Relaxed structures from a DFT study of Na on Al's site at the threading mixed (a+c) dislocation in AlN (P63mc)

They can include metastable forms and reference structures, such as a clean host or a free molecule. Learned potentials proposed many of the starting structures, and made any amorphous part.

The defect in the dipole's cell (Al335N336Na, charge -1, net moment 1 μB), relaxed in r2SCAN:
672
Lattice="18.421 -18.8895 1.8583 18.7425 18.8895 -2.6399 0 0 9.9566" pbc="T T T"
N 16.707 11.737 -1.471
N 22.89 11.657 -1.548
Al 27.501 7.236 -1.398
N 19.828 11.695 -1.427
N 15.297 14.493 -1.368
Al 25.939 9.856 -1.27
N 18.46 14.414 -1.253
N 21.548 14.376 -1.285
Al 24.444 7.208 -1.068
Al 13.499 9.942 -1.14
Al 26.093 4.581 -1.013
Al 15.114 7.203 -0.99
Al 22.876 9.872 -0.997
Al 24.457 12.522 -1.023
N 17.298 17.144 -0.977
N 20.38 17.095 -0.984
Al 18.265 7.212 -0.876
Al 21.375 7.201 -0.9
Al 16.656 9.917 -0.937
Al 19.788 9.894 -0.888
Al 15.138 12.651 -0.932
Al 16.842 4.514 -0.787
Al 19.969 4.517 -0.755
Al 23.054 4.518 -0.823
Al 18.297 12.598 -0.797
Al 21.402 12.569 -0.825
Al 34.499 0.99 -0.662
Al 31.485 1.106 -0.65
Al 27.932 2.027 -0.73
Al 18.693 1.819 -0.565
Al 21.786 1.819 -0.582
Al 24.872 1.852 -0.644
Al 16.944 15.329 -0.609
Al 20.057 15.283 -0.583
Al 29.564 -0.49 -0.462
N 32.025 4.835 -0.498
Al 23.6 -0.877 -0.357
Al 26.668 -0.799 -0.352
Al 18.89 18.009 -0.287
Al 33.396 3.766 -0.171
Al 25.466 -3.56 -0.083
Al 9.44 0.45 -0.067
N 30.383 -4.291 0
N 7.096 4.414 -0.014
Al 28.654 -3.446 0.147
Al 6.548 0.777 0.053
Al 3.49 0.866 0.054
Al 27.195 -6.24 0.207
Al 13.182 -3.68 0.231
Na 30.644 3.31 0.193
N 8.837 7.1 0.311
Al 5.428 3.537 0.384
N 28.931 4.67 0.388
N 10.376 4.27 0.487
N 27.437 7.269 0.478
N 10.409 9.916 0.473
Al 30.357 -6.127 0.564
N 8.711 -4.666 0.625
Al 8.619 3.432 0.604
N 25.893 9.891 0.614
Al 11.767 -6.371 0.697
Al 7.194 6.208 0.704
N 11.967 7.115 0.664
N 7.168 -7.274 0.788
N 24.418 7.212 0.818
N 13.522 9.942 0.777
N 32.634 -1.609 0.915
N 26.051 4.556 0.862
Al 29.029 6.399 0.888
N 15.129 7.19 0.922
N 22.85 9.889 0.895
N 24.406 12.565 0.864
Al 10.257 -9.018 0.965
Al 10.267 -3.882 0.988
N 13.683 4.41 0.973
N 18.273 7.205 1.028
N 21.37 7.199 0.995
Al 27.471 9.016 1.037
N 16.665 9.919 0.97
N 19.78 9.902 1.011
N 15.156 12.661 0.976
Al 32.228 -3.419 1.109
N 27.962 1.946 1.144
N 16.861 4.494 1.121
N 19.981 4.503 1.145
N 23.051 4.504 1.069
Al 10.363 6.124 1.051
N 18.284 12.615 1.106
N 21.369 12.596 1.071
Al 8.741 -6.416 1.196
N 5.813 -4.574 1.162
N 34.527 1.014 1.239
Al 11.938 8.972 1.208
N 31.487 1.275 1.251
N 12.505 1.612 1.336
N 15.614 1.763 1.323
N 18.712 1.8 1.338
N 21.804 1.799 1.319
N 24.89 1.818 1.256
Al 25.995 6.343 1.32
N 16.905 15.35 1.296
N 20.01 15.316 1.318
N 29.546 -0.553 1.389
Al 27.655 3.745 1.407
Al 13.559 6.257 1.428
Al 24.411 8.985 1.376
Al 13.517 11.782 1.372
N 7.791 -1.968 1.497
N 20.534 -0.909 1.548
N 23.614 -0.903 1.542
N 26.67 -0.842 1.539
Al 12.165 3.439 1.549
Al 15.077 9.021 1.469
Al 22.907 11.652 1.541
N 4.718 -1.837 1.6
N 11.327 -1.324 1.637
N 14.361 -0.992 1.639
N 17.448 -0.917 1.578
Al 34.25 -0.809 1.593
Al 16.719 6.313 1.607
Al 19.846 6.309 1.646
Al 22.937 6.303 1.557
Al 18.224 9.01 1.589
Al 21.335 8.988 1.56
Al 16.692 11.721 1.598
N 18.847 18.047 1.611
N 22.325 -14.387 1.703
N 19.217 -14.339 1.704
Al 7.375 -3.749 1.723
Al 15.328 3.582 1.727
Al 24.631 3.629 1.667
N 33.339 3.763 1.713
Al 19.826 11.685 1.652
Al 15.26 14.447 1.693
N 16.194 -14.27 1.83
N 19.252 -3.613 1.762
N 22.353 -3.62 1.751
N 25.486 -3.594 1.826
Al 31.289 -0.529 1.794
N 9.414 0.483 1.795
Al 18.46 3.613 1.789
Al 21.561 3.609 1.77
Al 18.435 14.39 1.82
Al 21.534 14.355 1.797
Al 18.837 -17.982 1.928
N 20.93 -11.685 1.861
N 24.08 -11.735 1.931
N 17.833 -11.639 1.94
N 19.43 -8.989 1.948
N 22.55 -9.019 1.937
N 20.944 -6.316 1.881
N 24.07 -6.321 1.93
N 16.181 -3.63 1.865
N 6.557 0.817 1.943
Al 26.517 1 1.907
N 17.848 -6.301 1.956
Al 4.383 -3.645 1.976
N 28.673 -3.481 2.049
Al 14.133 0.835 2.017
N 3.511 0.895 1.953
Al 17.208 0.898 2.002
Al 20.297 0.906 1.991
Al 23.395 0.917 1.962
Al 29.674 1.608 1.986
Al 33.056 1.973 1.988
N 16.347 -8.961 2.105
N 25.696 -9.027 2.068
N 27.221 -6.262 2.117
N 13.156 -3.751 2.098
Al 17.273 17.116 2.096
Al 20.352 17.071 2.091
Al 20.73 -15.297 2.199
N 14.773 -11.555 2.185
N 14.78 -6.331 2.173
Al 19.029 -1.802 2.22
Al 22.114 -1.8 2.203
Al 25.206 -1.761 2.224
Al 28.303 -1.623 2.232
Al 11.173 0.523 2.183
Al 17.668 -15.259 2.265
Al 15.956 -1.822 2.288
Al 9.492 -1.501 2.337
Al 6.338 -1.02 2.276
Al 3.231 -0.926 2.327
N 5.449 3.573 2.292
Al 19.363 -12.581 2.427
Al 22.469 -12.616 2.418
N 13.262 -8.95 2.421
Al 20.823 -4.507 2.387
Al 23.945 -4.496 2.419
Al 12.906 -1.963 2.396
N 30.202 3.629 2.391
Al 20.98 -9.903 2.504
Al 19.407 -7.2 2.52
Al 22.51 -7.211 2.501
N 30.407 -6.14 2.486
Al 17.748 -4.503 2.454
N 8.631 3.435 2.494
Al 16.293 -12.531 2.579
N 11.709 -11.564 2.627
Al 17.893 -9.878 2.594
Al 24.105 -9.929 2.56
Al 25.652 -7.194 2.616
N 11.711 -6.327 2.575
Al 14.722 -4.546 2.648
Al 27.123 -4.411 2.577
Al 2.023 1.801 2.646
Al 31.8 4.562 2.58
N 7.222 6.226 2.613
Al 16.347 -7.195 2.679
Al 8.189 1.59 2.651
Al 5.106 1.742 2.651
Al 27.247 -9.945 2.761
Al 14.837 -9.836 2.843
N 10.197 -8.976 2.844
N 10.141 -3.647 2.758
N 28.936 6.378 2.77
Al 28.801 -7.118 2.879
N 27.416 8.994 2.922
Al 13.283 -12.474 2.954
Al 13.294 -7.197 2.994
N 32.167 -3.453 2.985
Al 7.095 4.375 3.048
N 10.418 6.125 2.974
N 8.683 -6.351 3.075
Al 11.703 -4.543 3.094
Al 30.42 -4.297 3.084
N 11.973 8.959 3.125
Al 11.783 -9.842 3.237
N 25.924 6.316 3.211
N 27.475 3.655 3.281
N 13.585 6.242 3.339
N 24.368 8.971 3.266
N 13.543 11.787 3.289
Al 10.26 -7.238 3.441
N 12.145 3.45 3.441
Al 29.019 4.635 3.443
Al 8.806 7.089 3.371
N 15.094 9.017 3.38
N 22.889 11.659 3.431
N 34.216 -0.773 3.489
N 16.713 6.299 3.513
N 19.818 6.293 3.546
N 22.888 6.281 3.453
N 18.221 9.009 3.492
N 21.312 8.983 3.457
Al 10.38 9.913 3.535
N 16.707 11.736 3.507
N 7.276 -3.66 3.59
N 15.305 3.562 3.634
N 24.541 3.588 3.56
Al 10.422 4.297 3.573
Al 27.479 7.248 3.575
N 19.828 11.696 3.551
N 15.3 14.491 3.608
Al 8.83 -4.619 3.743
N 31.281 -0.558 3.666
N 18.422 3.587 3.693
N 21.504 3.577 3.67
Al 11.949 7.126 3.724
Al 25.934 9.861 3.709
N 18.459 14.416 3.725
N 21.548 14.377 3.693
N 18.859 -17.952 3.83
N 26.45 0.945 3.816
Al 13.498 9.942 3.838
Al 7.216 -7.253 3.885
N 4.316 -3.599 3.868
N 14.106 0.801 3.913
N 17.171 0.865 3.901
N 20.251 0.872 3.893
N 23.34 0.876 3.864
N 29.583 1.376 3.869
N 33.027 2.03 3.878
Al 24.435 7.211 3.909
Al 32.631 -1.669 3.985
Al 13.659 4.453 4.034
Al 26.053 4.582 3.963
Al 15.113 7.203 3.988
Al 16.656 9.917 4.041
Al 22.874 9.874 3.981
Al 24.456 12.524 3.956
Al 15.139 12.649 4.045
N 17.296 17.148 4.001
N 20.38 17.095 3.994
N 20.741 -15.269 4.103
N 18.987 -1.835 4.119
N 22.074 -1.835 4.105
N 25.171 -1.804 4.127
N 28.258 -1.684 4.128
N 11.155 0.555 4.058
Al 18.263 7.212 4.102
Al 21.37 7.202 4.078
Al 19.786 9.894 4.09
N 17.653 -15.23 4.164
N 15.914 -1.86 4.184
N 9.431 -1.385 4.24
N 6.28 -0.964 4.179
N 3.179 -0.88 4.228
Al 16.84 4.514 4.191
Al 19.964 4.517 4.223
Al 23.036 4.52 4.156
Al 18.296 12.599 4.181
Al 21.401 12.57 4.153
N 19.362 -12.561 4.325
N 22.481 -12.593 4.321
Al 5.827 -4.596 4.259
N 17.705 -4.532 4.349
N 20.794 -4.529 4.287
N 23.928 -4.52 4.327
N 12.885 -2.018 4.275
Al 34.49 0.981 4.321
Al 31.444 1.204 4.349
Al 24.864 1.849 4.329
Al 27.902 2.042 4.251
N 20.976 -9.894 4.405
N 19.383 -7.207 4.417
N 22.502 -7.218 4.406
Al 12.506 1.676 4.406
Al 15.598 1.792 4.398
Al 18.692 1.818 4.413
Al 21.783 1.818 4.395
Al 16.943 15.331 4.369
Al 20.057 15.283 4.395
N 16.278 -12.516 4.472
N 17.873 -9.872 4.488
N 24.116 -9.924 4.468
N 25.662 -7.207 4.529
N 14.661 -4.581 4.533
N 27.12 -4.445 4.493
Al 29.571 -0.474 4.489
N 8.139 1.654 4.542
N 1.981 1.843 4.545
N 31.788 4.644 4.521
Al 17.37 -17.041 4.551
N 16.302 -7.213 4.569
Al 7.737 -2.041 4.597
Al 20.516 -0.891 4.626
Al 23.598 -0.879 4.622
Al 26.667 -0.802 4.624
N 5.066 1.789 4.551
N 27.274 -9.956 4.678
N 14.789 -9.859 4.732
Al 4.686 -1.868 4.677
Al 11.295 -1.21 4.733
Al 14.346 -0.952 4.716
Al 17.433 -0.895 4.655
Al 18.891 18.009 4.691
Al 19.226 -14.373 4.787
Al 22.336 -14.416 4.777
N 13.204 -12.508 4.845
N 28.832 -7.14 4.798
Al 19.239 -3.598 4.841
Al 22.334 -3.601 4.825
Al 33.359 3.717 4.774
Al 16.164 -14.316 4.921
Al 20.935 -11.701 4.938
N 13.237 -7.225 4.878
Al 25.464 -3.562 4.896
Al 9.439 0.451 4.911
Al 17.846 -11.667 5.022
Al 24.07 -11.747 5
Al 19.434 -8.993 5.028
Al 22.541 -9.017 5.011
Al 17.849 -6.298 5.04
Al 20.934 -6.306 4.958
Al 24.052 -6.305 5.003
N 11.618 -4.624 4.963
N 30.383 -4.292 4.977
Al 16.179 -3.608 4.95
Al 6.546 0.777 5.031
Al 3.487 0.867 5.032
N 7.094 4.414 4.964
N 11.731 -9.861 5.119
Al 25.675 -9.025 5.135
Al 28.653 -3.448 5.12
Al 16.359 -8.984 5.196
Al 27.194 -6.241 5.185
Al 13.181 -3.68 5.21
Al 14.786 -11.649 5.274
N 10.2 -7.268 5.32
Al 14.8 -6.32 5.268
N 28.941 4.672 5.299
N 8.836 7.1 5.289
Al 5.424 3.538 5.362
Al 13.304 -8.982 5.515
Al 30.357 -6.127 5.542
N 10.375 4.27 5.465
N 27.427 7.266 5.455
N 10.408 9.917 5.451
N 8.711 -4.663 5.604
Al 8.617 3.432 5.582
N 11.967 7.115 5.643
N 25.892 9.89 5.593
Al 11.765 -11.615 5.724
Al 11.765 -6.369 5.676
Al 30.511 3.896 5.654
Al 7.193 6.208 5.682
N 7.165 -7.269 5.766
N 26.055 4.563 5.845
N 24.413 7.214 5.796
N 13.521 9.941 5.756
N 24.407 12.564 5.843
Al 10.252 -9.014 5.944
N 32.641 -1.614 5.892
Al 29.01 6.418 5.857
N 15.129 7.19 5.901
N 16.666 9.918 5.949
N 22.849 9.89 5.873
Al 10.267 -3.878 5.969
N 13.682 4.41 5.952
N 23.049 4.507 6.049
Al 10.362 6.124 6.029
N 18.272 7.205 6.006
N 21.368 7.2 5.974
Al 27.469 9.016 6.018
N 19.779 9.902 5.989
N 21.369 12.596 6.05
N 15.158 12.657 5.954
N 5.812 -4.573 6.14
Al 32.23 -3.427 6.081
N 27.957 1.967 6.134
N 16.86 4.493 6.099
N 19.981 4.504 6.124
N 18.284 12.615 6.084
Al 8.739 -6.413 6.174
N 34.508 1.025 6.226
N 31.47 1.322 6.233
N 24.887 1.823 6.229
Al 11.938 8.972 6.187
N 12.505 1.611 6.315
N 15.614 1.762 6.302
N 18.712 1.799 6.316
N 21.803 1.8 6.297
Al 25.986 6.351 6.305
Al 13.517 11.781 6.35
N 16.905 15.349 6.274
N 20.01 15.315 6.296
N 17.326 -17 6.448
N 29.549 -0.522 6.355
Al 27.64 3.764 6.409
Al 13.558 6.257 6.406
Al 15.077 9.02 6.447
Al 24.409 8.987 6.355
N 7.79 -1.967 6.476
N 20.534 -0.909 6.527
N 23.615 -0.901 6.521
N 26.674 -0.835 6.516
Al 12.165 3.438 6.528
Al 22.934 6.305 6.538
Al 21.334 8.988 6.539
Al 22.907 11.653 6.519
N 4.718 -1.836 6.578
N 11.326 -1.326 6.615
N 14.36 -0.994 6.618
N 17.448 -0.919 6.556
Al 34.254 -0.802 6.577
Al 24.627 3.633 6.645
Al 16.718 6.313 6.586
Al 19.845 6.309 6.625
Al 18.224 9.009 6.568
Al 16.693 11.719 6.577
Al 19.826 11.685 6.63
N 18.849 18.045 6.59
N 22.318 -14.387 6.681
N 19.197 -14.339 6.682
Al 7.374 -3.748 6.702
N 19.251 -3.615 6.741
N 22.353 -3.619 6.729
Al 31.311 -0.542 6.743
Al 15.328 3.582 6.706
Al 21.56 3.61 6.75
N 33.375 3.794 6.654
Al 15.263 14.44 6.672
N 16.133 -14.271 6.806
N 20.926 -11.686 6.839
N 16.18 -3.632 6.844
N 25.487 -3.591 6.804
N 9.414 0.483 6.773
Al 18.46 3.612 6.767
Al 18.435 14.389 6.798
Al 21.534 14.355 6.776
Al 18.832 -17.979 6.909
N 24.078 -11.735 6.91
N 17.824 -11.646 6.916
N 19.427 -8.992 6.926
N 22.549 -9.019 6.915
N 17.845 -6.308 6.935
N 20.943 -6.317 6.859
N 24.07 -6.32 6.909
N 6.557 0.817 6.921
N 3.51 0.895 6.931
Al 23.394 0.919 6.941
Al 26.502 1.003 6.887
Al 29.63 1.423 6.93
N 25.696 -9.026 7.046
Al 4.382 -3.645 6.954
N 28.677 -3.47 7.02
Al 14.133 0.834 6.995
Al 17.207 0.897 6.98
Al 20.297 0.906 6.97
Al 33.044 2.016 6.985
N 16.337 -8.979 7.084
N 27.222 -6.258 7.096
N 13.155 -3.754 7.076
Al 17.275 17.116 7.076
Al 20.354 17.069 7.07
Al 17.639 -15.255 7.236
Al 20.719 -15.295 7.176
N 14.75 -11.611 7.157
N 14.779 -6.337 7.152
Al 19.028 -1.803 7.198
Al 22.115 -1.8 7.181
Al 25.209 -1.758 7.203
Al 28.304 -1.617 7.21
Al 11.173 0.523 7.161
Al 15.956 -1.824 7.266
Al 9.49 -1.497 7.315
Al 6.337 -1.019 7.255
Al 3.231 -0.925 7.306
N 5.449 3.573 7.269
Al 19.359 -12.581 7.405
Al 22.466 -12.616 7.396
N 13.26 -8.965 7.398
Al 17.746 -4.507 7.433
Al 20.823 -4.507 7.365
Al 23.946 -4.495 7.398
Al 12.905 -1.965 7.375
N 30.418 3.703 7.43
Al 20.979 -9.903 7.482
Al 24.104 -9.929 7.538
Al 19.406 -7.201 7.499
Al 22.51 -7.211 7.48
N 30.407 -6.139 7.465
N 8.631 3.435 7.472
Al 16.296 -12.54 7.567
N 11.699 -11.58 7.595
Al 17.892 -9.883 7.573
Al 25.653 -7.192 7.594
N 11.713 -6.334 7.554
Al 14.722 -4.551 7.627
Al 27.127 -4.405 7.554
Al 8.189 1.591 7.629
Al 5.105 1.742 7.629
Al 2.023 1.802 7.624
N 7.222 6.226 7.591
Al 27.246 -9.945 7.74
Al 16.343 -7.206 7.657
N 10.142 -3.652 7.739
Al 31.976 4.657 7.69
N 28.962 6.362 7.738
Al 14.828 -9.863 7.818
N 10.199 -8.984 7.824
Al 13.264 -12.497 7.903
Al 28.801 -7.118 7.858
N 27.423 8.985 7.9
Al 13.295 -7.207 7.972
N 32.174 -3.466 7.957
Al 7.096 4.375 8.026
N 10.419 6.125 7.952
N 8.684 -6.355 8.053
Al 11.704 -4.549 8.073
Al 30.426 -4.298 8.065
N 11.973 8.959 8.104
Al 11.785 -9.853 8.219
N 25.937 6.315 8.19
N 24.371 8.969 8.244
N 27.56 3.682 8.275
N 13.586 6.242 8.317
Al 8.806 7.089 8.35
N 13.543 11.787 8.267
Al 10.261 -7.244 8.419
N 12.146 3.45 8.42
N 22.895 6.281 8.432
N 15.095 9.017 8.358
N 21.314 8.982 8.435
N 34.217 -0.773 8.47
N 24.569 3.592 8.534
Al 29.143 4.636 8.479
N 16.714 6.299 8.491
N 19.821 6.293 8.525
N 18.222 9.008 8.471
Al 10.38 9.913 8.513
N 7.277 -3.662 8.568
N 31.279 -0.611 8.611
N 15.306 3.562 8.612
N 21.514 3.579 8.648
Al 10.423 4.298 8.552
Al 8.83 -4.622 8.721
N 18.426 3.588 8.671
Al 11.949 7.126 8.703
N 18.856 -17.952 8.809
N 4.317 -3.6 8.846
N 23.344 0.881 8.843
N 26.454 0.955 8.788
N 29.592 1.323 8.82
Al 7.216 -7.254 8.864
N 14.107 0.801 8.891
N 17.172 0.866 8.879
N 20.253 0.873 8.871
N 33.026 2.042 8.87
Al 32.64 -1.693 8.963
N 11.155 0.555 9.036
Al 13.66 4.453 9.013
N 20.745 -15.269 9.079
N 17.664 -15.226 9.131
N 18.988 -1.834 9.097
N 22.076 -1.832 9.082
N 25.171 -1.8 9.103
N 28.251 -1.69 9.101
Al 5.827 -4.596 9.238
N 15.915 -1.86 9.162
N 9.431 -1.385 9.218
N 6.28 -0.965 9.158
N 3.18 -0.881 9.206
N 19.367 -12.558 9.303
N 22.483 -12.593 9.299
N 17.706 -4.53 9.326
N 20.795 -4.527 9.266
N 23.93 -4.518 9.305
N 12.886 -2.018 9.254
N 20.978 -9.893 9.383
N 24.117 -9.923 9.446
N 19.385 -7.205 9.395
N 22.504 -7.217 9.384
Al 12.506 1.676 9.385
Al 15.598 1.793 9.376
Al 17.368 -17.036 9.525
N 16.291 -12.504 9.454
N 17.878 -9.867 9.465
N 16.306 -7.207 9.545
N 25.662 -7.206 9.507
N 14.662 -4.58 9.511
N 27.123 -4.444 9.471
N 8.14 1.654 9.52
N 1.985 1.842 9.523
N 5.068 1.789 9.529
Al 7.738 -2.042 9.575
Al 17.433 -0.894 9.633
Al 20.516 -0.89 9.604
N 27.275 -9.956 9.657
N 14.8 -9.844 9.7
Al 4.687 -1.869 9.656
Al 11.295 -1.21 9.711
Al 14.347 -0.952 9.694
Al 19.235 -14.371 9.764
Al 22.338 -14.416 9.754
N 13.233 -12.458 9.76
N 28.832 -7.139 9.777
Al 19.24 -3.596 9.819
Al 22.336 -3.599 9.803
Al 16.197 -14.308 9.902
Al 20.938 -11.699 9.917
N 13.239 -7.225 9.855
Al 20.936 -6.304 9.937
N 11.62 -4.627 9.941
Al 16.18 -3.607 9.928
Al 17.856 -11.659 10.006
Al 24.071 -11.747 9.978
Al 19.438 -8.99 10.007
Al 22.543 -9.016 9.989
Al 17.852 -6.294 10.017
Al 24.053 -6.304 9.981
N 11.737 -9.865 10.098
Al 25.676 -9.024 10.113
Al 16.366 -8.975 10.172
Al 14.802 -6.319 10.245
Al 14.8 -11.624 10.258
N 10.202 -7.271 10.298
Al 13.31 -8.981 10.493
Al 11.795 -11.623 10.708
N 17.337 -16.998 11.421
